Calculated properties

amorphous oxide of In and Ga in the atomic ratio 1:5, O atom (neighbours Ga at 1.85 Å (which has 4 O), Ga at 1.97 Å (5 O), In at 2.07 Å (4 O)), defect-free, melt-quenched sample 7, broadened by 1 eV, energy scale aligned to the experimental peak of ZnO by LAK with a full core hole on r2SCAN geometries (remark: not checked against measurements; a learned potential made the glass) => oxygen K-edge photoabsorption cross section at peak 1 of 2 1.18 Mb, cross section at the 2nd of 2 maxima in the O K-edge NEXAFS 0.81 Mb
amorphous In-Ga-Zn oxide (In:Ga:Zn = 3:2:1), O atom (of a hydroxyl; neighbours Zn at 2.01 Å (which has 4 O), Ga at 2.03 Å (5 O), Zn at 2.12 Å (4 O); H at 0.992 Å; 0.99 Å from the defect) at interstitial H (charge +1; as a hydroxyl; nearest metals Ga at 2.4 Å, Zn at 2.4 Å, Zn at 2.6 Å, In at 2.6 Å and In at 2.7 Å), 1 eV broadening, energy scale calibrated to ZnO's measured peak by r2SCAN with a full core hole (remark: not checked against measurements; a learned potential made the glass) => oxygen K-edge photoabsorption cross section at peak 1 of 2 0.89 Mb, cross section at the 2nd of 2 maxima in the O K-edge NEXAFS 1.40 Mb
amorphous oxide of In and Zn in the atomic ratio 1:1, O atom (neighbours Zn at 1.85 Å (which has 3 O), Zn at 2.01 Å (4 O), Zn at 2.07 Å (4 O), In at 2.09 Å (5 O); 3.67 Å from the defect) at an O vacancy (charge +2; the missing O was bonded to 1 In and 2 Zn; nearest metals Zn at 2.0 Å, In at 2.1 Å, Zn at 2.4 Å, Zn at 3.4 Å and Zn at 3.4 Å), 1 eV line broadening, absolute energy scale set by the measured peak of ZnO by LAK with a full core hole on r2SCAN geometries (remark: not checked against measurements; a learned potential made the glass; includes a lasting rearrangement of the glass) => oxygen K-edge photoabsorption cross section at peak 1 of 4 0.82 Mb, cross section at the 2nd of 4 maxima in the O K-edge NEXAFS 0.79 Mb, O K-edge XANES peak cross-section (peak 3 of 4) 0.86 Mb, O K-edge NEXAFS peak height (absolute cross section, 4th of 4 peaks) 0.48 Mb
amorphous mixed oxide of indium, gallium and zinc in the atomic proportions 3:1:2, O atom (neighbours Ga at 1.87 Å (which has 4 O), Ga at 1.88 Å (4 O), Ga at 1.89 Å (4 O)), defect-free, melt-quenched sample 7, broadened by 1 eV, energy scale aligned to the experimental peak of ZnO by r2SCAN with a full core hole (remark: not checked against measurements; a learned potential made the glass) => oxygen K-edge photoabsorption cross section at peak 1 of 4 1.38 Mb, cross section at the 2nd of 4 maxima in the O K-edge NEXAFS 0.72 Mb, O K-edge XANES peak cross-section (peak 3 of 4) 0.68 Mb, O K-edge NEXAFS peak height (absolute cross section, 4th of 4 peaks) 0.34 Mb
low-density amorphous structure of InGaZnO₄ at 5.24 grams per cubic centimetre, O atom (neighbours Ga at 1.82 Å (which has 4 O), Ga at 1.85 Å (4 O), Zn at 1.94 Å (4 O)), defect-free, melt-quenched sample 7, broadened by 1 eV, energy scale aligned to the experimental peak of ZnO by r2SCAN with a full core hole (remark: not checked against measurements; a learned potential made the glass) => oxygen K-edge photoabsorption cross section at peak 1 of 2 1.11 Mb, cross section at the 2nd of 2 maxima in the O K-edge NEXAFS 1.00 Mb
amorphous oxide of Ga and Zn in the atomic ratio 1:5, O atom (neighbours Ga at 1.85 Å (which has 4 O), Zn at 1.94 Å (4 O), Zn at 1.99 Å (4 O); 2.36 Å from the defect) at an O vacancy (charge +2; the missing O was bonded to 1 Ga and 2 Zn; nearest metals Zn at 2.0 Å, Zn at 2.7 Å, Ga at 2.7 Å, Zn at 2.8 Å and Zn at 3.0 Å), 1 eV line broadening, absolute energy scale set by the measured peak of ZnO by r2SCAN with a full core hole (remark: not checked against measurements; a learned potential made the glass; includes a lasting rearrangement of the glass) => oxygen K-edge photoabsorption cross section at peak 1 of 3 0.79 Mb, cross section at the 2nd of 3 maxima in the O K-edge NEXAFS 0.80 Mb, O K-edge XANES peak cross-section (peak 3 of 3) 0.54 Mb
amorphous oxide of In and Zn in the atomic ratio 2:1, O atom (neighbours In at 2.07 Å (which has 5 O), In at 2.08 Å (6 O), In at 2.14 Å (6 O), Zn at 2.20 Å (5 O)), defect-free, melt-quenched sample 8, broadened by 1 eV, energy scale aligned to the experimental peak of ZnO by r2SCAN with half a core hole (remark: not checked against measurements; a learned potential made the glass) => oxygen K-edge photoabsorption cross section at peak 1 of 3 0.94 Mb, cross section at the 2nd of 3 maxima in the O K-edge NEXAFS 0.91 Mb, O K-edge XANES peak cross-section (peak 3 of 3) 1.06 Mb
amorphous In-Ga-Zn oxide (In:Ga:Zn = 2:3:1), O atom (neighbours Ga at 1.84 Å (which has 4 O), In at 2.20 Å (6 O), In at 2.21 Å (5 O)), defect-free, quenched sample 6, 1 eV broadening, energy scale calibrated to ZnO's measured peak by r2SCAN with half a core hole (remark: not checked against measurements; a learned potential made the glass) => oxygen K-edge photoabsorption cross section at peak 1 of 5 1.24 Mb, cross section at the 2nd of 5 maxima in the O K-edge NEXAFS 1.11 Mb, O K-edge XANES peak cross-section (peak 3 of 5) 0.69 Mb, O K-edge NEXAFS peak height (absolute cross section, 4th of 5 peaks) 0.46 Mb, O K-edge NEXAFS peak height (absolute cross section, 5th of 5 peaks) 0.40 Mb
amorphous oxide of In and Zn in the atomic ratio 1:5, O atom (neighbours Zn at 1.84 Å (which has 4 O), Zn at 1.98 Å (4 O), Zn at 2.05 Å (5 O), In at 2.16 Å (6 O)), defect-free, melt-quenched sample 3, broadened by 1 eV, energy scale aligned to the experimental peak of ZnO by LAK with a full core hole on r2SCAN geometries (remark: not checked against measurements; a learned potential made the glass) => oxygen K-edge photoabsorption cross section at peak 1 of 4 0.79 Mb, cross section at the 2nd of 4 maxima in the O K-edge NEXAFS 0.85 Mb, O K-edge XANES peak cross-section (peak 3 of 4) 0.76 Mb, O K-edge NEXAFS peak height (absolute cross section, 4th of 4 peaks) 0.39 Mb
amorphous mixed oxide of indium, gallium and zinc in the atomic proportions 1:2:1, O atom (neighbours Ga at 1.79 Å (which has 3 O), Ga at 1.87 Å (4 O), Zn at 2.01 Å (4 O); 3.62 Å from the defect) at an O vacancy (charge +2; the missing O was bonded to 1 In, 1 Ga and 1 Zn; nearest metals In at 2.1 Å, Zn at 2.3 Å, Ga at 2.6 Å, Ga at 3.7 Å and Ga at 3.9 Å), 1 eV line broadening, absolute energy scale set by the measured peak of ZnO by r2SCAN with half a core hole (remark: not checked against measurements; a learned potential made the glass) => oxygen K-edge photoabsorption cross section at peak 1 of 4 0.97 Mb, cross section at the 2nd of 4 maxima in the O K-edge NEXAFS 0.99 Mb, O K-edge XANES peak cross-section (peak 3 of 4) 1.04 Mb, O K-edge NEXAFS peak height (absolute cross section, 4th of 4 peaks) 0.71 Mb
amorphous oxide of Ga and Zn in the atomic ratio 2:1, O atom (neighbours Ga at 1.77 Å (which has 4 O), Ga at 1.85 Å (3 O), Zn at 2.20 Å (5 O); 3.14 Å from the defect) at an O vacancy (charge 0; the missing O was bonded to 2 Ga and 2 Zn; nearest metals Ga at 1.6 Å, Ga at 1.8 Å, Zn at 2.5 Å, Zn at 2.6 Å and Zn at 2.8 Å), 1 eV line broadening, absolute energy scale set by the measured peak of ZnO by r2SCAN with a full core hole (remark: not checked against measurements; a learned potential made the glass) => oxygen K-edge photoabsorption cross section at peak 1 of 4 0.76 Mb, cross section at the 2nd of 4 maxima in the O K-edge NEXAFS 0.95 Mb, O K-edge XANES peak cross-section (peak 3 of 4) 0.78 Mb, O K-edge NEXAFS peak height (absolute cross section, 4th of 4 peaks) 0.46 Mb
amorphous oxide of In and Ga in the atomic ratio 1:2, O atom (neighbours Ga at 1.88 Å (which has 5 O), Ga at 1.92 Å (5 O), In at 2.06 Å (5 O)), defect-free, melt-quenched sample 8, broadened by 1 eV, energy scale aligned to the experimental peak of ZnO by LAK with a full core hole on r2SCAN geometries (remark: not checked against measurements; a learned potential made the glass) => oxygen K-edge photoabsorption cross section at peak 1 of 3 1.09 Mb, cross section at the 2nd of 3 maxima in the O K-edge NEXAFS 0.82 Mb, O K-edge XANES peak cross-section (peak 3 of 3) 0.77 Mb
amorphous mixed oxide of indium, gallium and zinc in the atomic proportions 2:1:2, O atom (neighbours Ga at 1.89 Å (which has 4 O), Ga at 1.90 Å (5 O), In at 2.33 Å (6 O), In at 2.48 Å (6 O)), defect-free, melt-quenched sample 7, broadened by 1 eV, energy scale aligned to the experimental peak of ZnO by LAK with a full core hole on r2SCAN geometries (remark: not checked against measurements; a learned potential made the glass) => oxygen K-edge photoabsorption cross section at peak 1 of 3 1.38 Mb, cross section at the 2nd of 3 maxima in the O K-edge NEXAFS 0.83 Mb, O K-edge XANES peak cross-section (peak 3 of 3) 0.49 Mb
amorphous oxide of In and Ga in the atomic ratio 2:1, O atom (neighbours Ga at 1.81 Å (which has 4 O), In at 2.05 Å (6 O), In at 2.08 Å (6 O); 3.52 Å from the defect) at an O vacancy (charge +2; the missing O was bonded to 2 In and 1 Ga; nearest metals Ga at 1.9 Å, In at 2.5 Å, In at 2.8 Å, In at 3.2 Å and In at 3.6 Å), 1 eV line broadening, absolute energy scale set by the measured peak of ZnO by LAK with a full core hole on r2SCAN geometries (remark: not checked against measurements; a learned potential made the glass; includes a lasting rearrangement of the glass) => oxygen K-edge photoabsorption cross section at peak 1 of 2 0.93 Mb, cross section at the 2nd of 2 maxima in the O K-edge NEXAFS 0.84 Mb
amorphous oxide of In and Zn in the atomic ratio 5:1, O atom (neighbours In at 2.03 Å (which has 6 O), In at 2.04 Å (5 O), In at 2.10 Å (5 O)), defect-free, melt-quenched sample 3, broadened by 1 eV, energy scale aligned to the experimental peak of ZnO by LAK with a full core hole on r2SCAN geometries (remark: not checked against measurements; a learned potential made the glass) => oxygen K-edge photoabsorption cross section at peak 1 of 3 0.95 Mb, cross section at the 2nd of 3 maxima in the O K-edge NEXAFS 0.84 Mb, O K-edge XANES peak cross-section (peak 3 of 3) 0.40 Mb
amorphous mixed oxide of indium, gallium and zinc in the atomic proportions 5:1:6, O atom (neighbours Zn at 1.90 Å (which has 4 O), In at 2.13 Å (6 O), In at 2.17 Å (6 O), In at 2.40 Å (6 O)), defect-free, melt-quenched sample 7, broadened by 1 eV, energy scale aligned to the experimental peak of ZnO by LAK with a full core hole on r2SCAN geometries (remark: not checked against measurements; a learned potential made the glass) => oxygen K-edge photoabsorption cross section at peak 1 of 3 1.00 Mb, cross section at the 2nd of 3 maxima in the O K-edge NEXAFS 0.79 Mb, O K-edge XANES peak cross-section (peak 3 of 3) 0.32 Mb
amorphous oxide of Ga and Zn in the atomic ratio 1:1, O atom (of a hydroxyl; neighbours Ga at 1.88 Å (which has 4 O), Zn at 2.07 Å (5 O), Zn at 2.27 Å (5 O); H at 1.001 Å; 1.0 Å from the defect) at interstitial H (charge +1; as a hydroxyl; nearest metals Ga at 2.2 Å, Zn at 2.4 Å, Zn at 2.5 Å, Zn at 2.6 Å and Ga at 2.7 Å), 1 eV line broadening, absolute energy scale set by the measured peak of ZnO by LAK with a full core hole on r2SCAN geometries (remark: not checked against measurements; a learned potential made the glass) => height of the only peak in the O K-edge absorption cross-section 1.49 Mb
amorphous oxide of In and Ga in the atomic ratio 3:1, O atom (neighbours Ga at 1.84 Å (which has 4 O), In at 2.09 Å (5 O), In at 2.30 Å (6 O)), defect-free, melt-quenched sample 8, broadened by 1 eV, energy scale aligned to the experimental peak of ZnO by r2SCAN with half a core hole (remark: not checked against measurements; a learned potential made the glass) => oxygen K-edge photoabsorption cross section at peak 1 of 5 0.89 Mb, cross section at the 2nd of 5 maxima in the O K-edge NEXAFS 0.77 Mb, O K-edge XANES peak cross-section (peak 3 of 5) 1.05 Mb, O K-edge NEXAFS peak height (absolute cross section, 4th of 5 peaks) 0.82 Mb, O K-edge NEXAFS peak height (absolute cross section, 5th of 5 peaks) 0.44 Mb
amorphous Ga-Zn oxide (Ga:Zn = 1:2), O atom (neighbours Ga at 1.82 Å (which has 4 O), Zn at 1.91 Å (4 O), Zn at 1.97 Å (4 O)), defect-free, quenched sample 6, 1 eV broadening, energy scale calibrated to ZnO's measured peak by r2SCAN with half a core hole (remark: not checked against measurements; a learned potential made the glass) => oxygen K-edge photoabsorption cross section at peak 1 of 2 1.20 Mb, cross section at the 2nd of 2 maxima in the O K-edge NEXAFS 0.59 Mb
amorphous mixed oxide of indium, gallium and zinc in the atomic proportions 1:1:2, O atom (neighbours Ga at 1.86 Å (which has 4 O), Zn at 2.07 Å (4 O), Zn at 2.19 Å (4 O), In at 2.20 Å (5 O); 2.89 Å from the defect) at an O vacancy (charge 0; the missing O was bonded to 1 In, 1 Ga and 2 Zn; nearest metals Zn at 1.8 Å, In at 1.9 Å, Zn at 1.9 Å, Ga at 2.5 Å and Zn at 3.4 Å), 1 eV line broadening, absolute energy scale set by the measured peak of ZnO by r2SCAN with a full core hole (remark: not checked against measurements; a learned potential made the glass) => oxygen K-edge photoabsorption cross section at peak 1 of 2 1.32 Mb, cross section at the 2nd of 2 maxima in the O K-edge NEXAFS 1.02 Mb
amorphous In-Ga-Zn oxide (In:Ga:Zn = 3:1:1), O atom (of a hydroxyl; neighbours In at 2.21 Å (which has 6 O), In at 2.23 Å (6 O), In at 2.29 Å (6 O); H at 0.972 Å; 0.97 Å from the defect) at interstitial H (charge +1; as a hydroxyl; nearest metals In at 2.6 Å, In at 2.6 Å, In at 2.6 Å, Ga at 2.7 Å and In at 2.8 Å), 1 eV broadening, energy scale calibrated to ZnO's measured peak by r2SCAN with a full core hole (remark: not checked against measurements; a learned potential made the glass; includes a lasting rearrangement of the glass) => oxygen K-edge photoabsorption cross section at peak 1 of 2 1.62 Mb, cross section at the 2nd of 2 maxima in the O K-edge NEXAFS 0.88 Mb
amorphous oxide of In and Ga in the atomic ratio 1:1, O atom (neighbours Ga at 1.82 Å (which has 4 O), Ga at 2.08 Å (4 O), In at 2.15 Å (6 O), In at 2.27 Å (6 O); 2.36 Å from the defect) at an O vacancy (charge 0; the missing O was bonded to 1 In and 2 Ga; nearest metals In at 1.5 Å, Ga at 1.8 Å, Ga at 2.5 Å, Ga at 3.0 Å and Ga at 3.6 Å), 1 eV line broadening, absolute energy scale set by the measured peak of ZnO by r2SCAN with a full core hole (remark: not checked against measurements; a learned potential made the glass) => oxygen K-edge photoabsorption cross section at peak 1 of 3 1.21 Mb, cross section at the 2nd of 3 maxima in the O K-edge NEXAFS 0.58 Mb, O K-edge XANES peak cross-section (peak 3 of 3) 0.47 Mb
amorphous In-Zn oxide (In:Zn = 1:2), O atom (of a hydroxyl; neighbours Zn at 2.03 Å (which has 5 O), Zn at 2.05 Å (4 O), In at 2.26 Å (6 O); H at 0.969 Å; 0.97 Å from the defect) at interstitial H (charge +1; as a hydroxyl; nearest metals Zn at 2.4 Å, Zn at 2.4 Å, Zn at 2.5 Å, Zn at 2.6 Å and In at 2.8 Å), 1 eV broadening, energy scale calibrated to ZnO's measured peak by LAK with a full core hole on r2SCAN geometries (remark: not checked against measurements; a learned potential made the glass) => oxygen K-edge photoabsorption cross section at peak 1 of 3 0.94 Mb, cross section at the 2nd of 3 maxima in the O K-edge NEXAFS 0.95 Mb, O K-edge XANES peak cross-section (peak 3 of 3) 1.19 Mb
amorphous In-Ga-Zn oxide (In:Ga:Zn = 1:3:2), O atom (neighbours Ga at 1.91 Å (which has 4 O), Zn at 1.97 Å (3 O), Zn at 2.15 Å (4 O), In at 2.16 Å (5 O)), defect-free, quenched sample 8, 1 eV broadening, energy scale calibrated to ZnO's measured peak by r2SCAN with a full core hole (remark: not checked against measurements; a learned potential made the glass) => height of the only peak in the O K-edge absorption cross-section 1.11 Mb